DFT results

Q: What does transition-state theory on rev-vdW-DF2//r2SCAN+rVV10 give for the reaction [C5H7O2]* + HfCp(NMe2)3 → NMe2* + [C5H7O2]Hf(C5H5)(NMe2)2* (HfCp(NMe2)3 = (cyclopentadienyl)tris(dimethylamido)hafnium) at a full inhibitor layer of acetylacetone (enol) (bound by Hacac + OH* → C5H7O2* + H2O; 3.3 per nm²) on amorphous HfO2 with 6.7 OH per nm² (1.19 nm² cell, gas at 10 Pa) (remark: not checked against measurements; a higher saddle may lie on the way; from a constrained structure, not a true saddle; one patch of a glass that a learned potential made; the product can fall back, so it assumes a further step that takes 1 s; with estimated vibrations)?
A: The log10 of the net rate per site in s⁻¹, ignoring competing reactions (150 °C) is -27.9, the log10 of the net rate per site in s⁻¹, ignoring competing reactions (250 °C) is -25.9 and the log10 of the net rate per site in s⁻¹, ignoring competing reactions (350 °C) is -25.0.

Q: What does DFT-PBEsol give for the bcc Mo(110) / CrB-type ZrAl(001) junction (bottom-up sequence, lattice matching 14:5 (surface cells), largest strain 2.1%, in-plane rotation of close-packed rows 7° per successive crystal) (remark: the same calculation in r2SCAN missed its lab check; an idealized interface; a lower structure may exist)?
A: The work of adhesion (between the lower Mo and the upper ZrAl) is 3.98 J/m².

Task: estimate the ωB97M-V/SMD//B3LYP-D4 result for water-induced Si–Si bond scission in the SiH2(OH)-SiH2OH cluster model of silicon in aqueous solution (3 additional explicit water molecules, pure water, associative mechanism) (remark: this method missed its lab check).
Answer: Gibbs energy of the reactant complex relative to the separated reactants (25 °C) 9.4 kJ/mol, Gibbs energy of the first intermediate relative to the separated reactants (adduct, 25 °C) 92.2 kJ/mol, Gibbs energy of the second transition state relative to the separated reactants (Si-Si breaks, 25 °C) 107.7 kJ/mol, Gibbs energy of the second intermediate relative to the separated reactants (with the bond broken and a new group on the center, 25 °C) 69.8 kJ/mol, Gibbs energy of the third transition state relative to the separated reactants (3 H transfers, 25 °C) 73.8 kJ/mol and Gibbs energy of the product complex relative to the separated reactants (25 °C) -105.2 kJ/mol

Q: What does RPBE//rev-vdW-DF2 give for the reaction H2O* + Cl* → HCl* + OH* on Al/Rh-terminated RhAl(110) (remark: not checked against measurements)?
A: The reaction energy (each species adsorbed separately) is 0.80 eV.

Task: estimate the rev-vdW-DF2 result for NH2 adsorbed on Ru(0001) precovered with 2.0 tmm per nm² (1.02 nm² cell, tmm: trimethylenemethane).
Answer: net Bader charge on the adsorbate -0.35 e, work function change on adsorption -0.27 eV and highest harmonic wavenumber of the adsorbate 3403 cm-1

Q: What does rev-vdW-DF2 give for HN(CH3)2 adsorbed on Si-terminated Mo5Si3(110)?
A: The zero-point energy change on adsorption is 0.07 eV, the net Bader charge on the adsorbate is 0.04 e, the work function change on adsorption (one adsorbate per 1.01 nm²) is -0.86 eV and the highest harmonic wavenumber of the adsorbate is 3196 cm-1.

Task: estimate the DLPNO-CCSD(T)/CBS//B3LYP-D4 plus ωB97M-V/SMD solvation result for the transformation of SiF2(NH2)(NHSiH3) plus H3PO4 into SiH3(NH2) plus SiF2(NH2)(OP(O)(OH)2) under aqueous conditions (non-ionized species at 1 mol·L⁻¹ in pure water, solvent not modeled explicitly) (remark: checked against only a few measurements).
Answer: Gibbs energy of reaction at 25 °C -20.6 kJ/mol

Task: estimate the B2GP-PLYP-D3(BJ)//ωB97X-D3(BJ) result for dissociative ionization of gas-phase AsF2 by electron impact to give AsF⁺ + F + 2e⁻ (remark: not checked against measurements).
Answer: thermochemical threshold energy at 0 K 13.82 eV

Q: What does ωB97M-V without VV10//ωB97X-D3(BJ) give for gaseous SiF3(Me-amd) (name: (N,N'-dimethylacetamidinato)trifluorosilane)?
A: The dipole moment is 6.88 D.

Task: estimate the rev-vdW-DF2 result for Ir(acac)3 on Ir(111) precovered with 15.5 × 10¹⁴ Si atoms/cm² (1.61 nm² cell, acac: acetylacetonate).
Answer: net Bader charge on the adsorbate 0.11 e, work function change on adsorption -0.79 eV and highest harmonic wavenumber of the adsorbate 3108 cm-1

Q: What does rev-vdW-DF2//r2SCAN+rVV10 give for the reaction O-SiH(NMe2)2* + H2O → O-SiH(NMe2)(OH)* + HNMe2 (co-reactant's ligand exchange; following O-H* + SiH(NMe2)3 → O-SiH(NMe2)2* + HNMe2; the grafted Si is bonded to one O of the surface) on amorphous SiO2 with 4.1 OH per nm² (1.45 nm² cell) (remark: r2SCAN+rVV10 missed its lab check on barriers; a higher saddle may lie on the way; one patch of a glass that a learned potential made; the by-product is still bonded)?
A: The reverse barrier (from the adsorbed products) is 0.34 eV.

Q: What does RPBE on r2SCAN+rVV10 geometries give for a single gold atom on free-standing graphene with a V2(555-777) defect (remark: the same calculation in r2SCAN+rVV10 missed its lab check)?
A: The binding energy (at its deepest site, against the free atom, positive if bound) is 0.62 eV, the energy relative to the free atom (at the transition state for passing through) is 4.51 eV, the energy relative to an adatom on the pristine sheet (at its deepest site) is -0.83 eV and the energy relative to an adatom on the pristine sheet (at the transition state for passing through) is 4.30 eV.

Task: estimate the CCSD(T)//ωB97X-D3(BJ) result for gaseous RuS2 (name: ruthenium disulfide) (remark: not checked against measurements; a large triples correction; a ground state's spin is unsure).
Answer: adiabatic ionization energy (the cation is rearranged) 8.19 eV

Q: What does r2SCAN+rVV10//rev-vdW-DF2 give for protonation of adsorbed acac by CH3OH* to form Hacac* and CH3O* on Pt(111) (Hacac: acetylacetone (enol), acac: acetylacetonate) (remark: not checked against measurements)?
A: The reaction energy (each species adsorbed separately) is 0.09 eV.

Q: What does ωB97M-V//ωB97X-D3(BJ) give for the gas-phase oxidative addition Rh(acac)(cod) + NH3 → RhH(acac)(NH2)(cod) (acac: acetylacetonate, cod: 1,5-cyclooctadiene) (remark: this method missed its lab check on activation energies)?
A: The activation enthalpy at 298 K (from separated reactants, singlet path) is 166.0 kJ/mol.

Q: What does LAK on r2SCAN geometries give for an O atom (bonded to 2 In, 2 Ga and 1 Zn at 1.83 to 2.57 Å) in amorphous In-Ga-Zn-O (In:Ga:Zn = 4:2:3) (quenched sample no. 5, free of defects) (remark: such values missed their lab check; a learned potential made the glass)?
A: The quadrupole coupling C_Q of ¹⁷O is -2.42 MHz.

Q: What does optB88-vdW give for atomic O adsorbed on bare C54-TiSi2(001) (areal density of adsorbates: 0.64 nm⁻²) (remark: not checked against measurements; the thin slab distorts; the surface is metastable, as it has a lower form)?
A: The adsorption energy (negative if bound) is -7.21 eV and the adsorption energy (against half a free O2 molecule) is -4.23 eV.

Task: estimate the r2SCAN with half a core hole result for an O atom (neighbours In at 2.10 Å (which has 6 O), In at 2.11 Å (5 O), Zn at 2.14 Å (4 O), In at 2.18 Å (4 O); 2.7 Å from the defect) at an O vacancy (charge 0; the missing O was bonded to 3 In and 1 Zn; nearest metals Zn at 1.9 Å, In at 2.0 Å, In at 2.1 Å, In at 2.3 Å and In at 3.7 Å) in amorphous In-Ga-Zn oxide (In:Ga:Zn = 4:1:1) (remark: such values missed their lab check; a learned potential made the glass; it may ionize in a larger cell).
Answer: shift of the onset of the O K-edge absorption (relative to the same atom without the defect) -0.87 eV and shift of the centroid of the O K-edge absorption (relative to the same atom without the defect) -0.16 eV

Q: What does rev-vdW-DF2 give for the elementary step SiHN(CH3)2* + * → SiN(CH3)2* + H* on Mo(321) (remark: not checked against measurements)?
A: The reaction energy (each species adsorbed separately) is -0.60 eV.

Q: What does HSE06 ΔSCF on r2SCAN+rVV10 geometries give for a Cl atom (in Cl2MoO; bonded to Mo; Cl-Mo 2.32 Å) of reacted MoOCl4 (split into Cl2MoO (on Si) and 2 × Cl (on Si)) on clean Si(100)-p(2×2) surface with asymmetric dimers (adsorbed at an areal density of 0.85/nm²) (remark: its lab check passed, but had no case like this; other products may be lower; less sure, as electrons probably drifted into a level that the hole pulls down)?
A: The core-level Cl 2p3/2 binding energy (from the vacuum level of the adsorbate-free surface, calibrated to one measured line) is 204.20 eV.

Task: estimate the a collision-limit estimate on CCSD(T)//PBE0-D3(BJ) result for the gas-phase reaction SiMe3Cl → SiMe3 + Cl (remark: not checked against measurements).
Answer: log10 of an upper bound on the high-pressure rate constant in s⁻¹ (200 °C) -36.5, log10 of an upper bound on the high-pressure rate constant in s⁻¹ (300 °C) -27.2 and log10 of an upper bound on the high-pressure rate constant in s⁻¹ (400 °C) -20.6

Q: What does r2SCAN-D4//ωB97X-D3(BJ) give for the gas-phase dissociative ionization e⁻ + Hf(NEt2)4 → Hf(NEt2)3⁺ (rearranged) + NEt2 + 2 e⁻ (remark: not checked against measurements)?
A: The thermochemical threshold energy at 0 K is 8.40 eV.

Q: What does scalar-relativistic r2SCAN give for an isolated pair of neutral S and Co atoms (lowest electronic state found, head-on collision, by centre-of-mass energy) (remark: not checked against measurements; r2SCAN's free Co atom has a configuration that isn't the lowest in CCSD(T))?
A: The distance of closest approach (at 1 eV) is 1.497 Å, the distance of closest approach (at 3 eV) is 1.441 Å, the distance of closest approach (at 10 eV) is 1.312 Å, the distance of closest approach (at 30 eV) is 1.114 Å and the distance of closest approach (at 100 eV) is 0.878 Å.

Task: estimate the DFT-r2SCAN result for zinc diffusion via vacancies in tantalum disilicide (TaSi2) (space group P6_222) (substitutional on the Si site, paired with V_Si) (remark: this method missed its lab check).
Answer: activation energy of diffusion at a fixed vacancy concentration 0.88 eV